MACE-MPA-0 (machine-learned potential) predicts that the (10-11) surface of trigonal Fe<sub>2</sub>Ni (P-3m1) (4.0 Å film) has a surface energy γ of 2.00 J/m^2.

MACE-MPA-0 (machine-learned potential) predicts that the (001) surface of monoclinic HfZrO<sub>4</sub> (hafnium zirconate) (P2<sub>1</sub>) (15.6 Å film) has a surface energy γ of 2.04 J/m^2.

GGA-PBEsol gives the (001) surface of rock-salt cadmium monoxide (11.8 Å film) a surface energy γ of 0.68 J/m^2. When CdO (Fm-3m) is measured, the mean surface energy is 0.5 J/m² (rough surface enthalpy from heat of dissolution of powder, heat of solution calorimetry).

GGA-PBE predicts that the (110) surface of orthorhombic CSi<sub>2</sub> (Imma) (6.4 Å film) (remark: doubtful: it includes the strain energy of another functional's geometry) has a surface energy γ of 1.15 J/m^2.

GGA-PBE predicts that the (100) surface of monoclinic Sc<sub>4</sub>AlN<sub>5</sub> (C2/m) (9.1 Å film) has a surface energy γ of 3.31 J/m^2.

DFT-LDA predicts that the (100) surface of orthorhombic Ti<sub>2</sub>SiGe (Pmn2<sub>1</sub>) (5.5 Å film) (remark: doubtful: it includes the strain energy of another functional's geometry) has a surface energy γ of 2.04 J/m^2.

PET-OMat-S (machine-learned potential) gives the (100) surface of orthorhombic NiIrSi<sub>2</sub> (Pmn2<sub>1</sub>) (6.9 Å film) a surface energy γ of 1.85 J/m^2.

MACE-MPA-0 (machine-learned potential) predicts that the (100) surface of MnRuP2 (Pmn21) (5.9 Å film) has a surface energy γ of 1.52 J/m^2.

SevenNet-0 (machine-learned potential) predicts that the (001) surface of orthorhombic ZrRuP (zirconium ruthenium phosphide) (Pnma) (14.6 Å film) has a surface energy γ of 1.62 J/m^2.

GGA-PBEsol predicts that the (11-20) surface of rhombohedral Al<sub>2</sub>CTe (R3m) (3.6 Å film) has a surface energy γ of 0.56 J/m^2.

rSCAN gives the (110) surface of zinc-blende aluminium arsenide (6.1 Å film) (remark: doubtful: it includes the strain energy of another functional's geometry) a surface energy γ of 0.90 J/m^2.

SevenNet-l3i5 (machine-learned potential) gives the (100) surface of orthorhombic TiW<sub>2</sub> (Fmmm) (4.8 Å film) a surface energy γ of 3.85 J/m^2.

RPBE predicts that the (001) surface of cubic ReSTe (F-43m) (15.3 Å film) (remark: doubtful: it includes the strain energy of another functional's geometry) has a surface energy γ of 0.40 J/m^2.

PBE+D3 gives the (0001) surface of β-tritin tetranitride (P6<sub>3</sub>/m) (3.5 Å film) (remark: doubtful: it includes the strain energy of another functional's geometry) a surface energy γ of 0.93 J/m^2.

GGA-PBEsol predicts that the (11-20) surface of rhombohedral NiAgAl<sub>2</sub> (R-3m) (5.6 Å film) has a surface energy γ of 1.43 J/m^2.

CHGNet 0.3.0 (machine-learned potential) predicts that the (10-10) surface of PdTe2 (P-3m1) (17.6 Å film) has a surface energy γ of 0.16 J/m^2.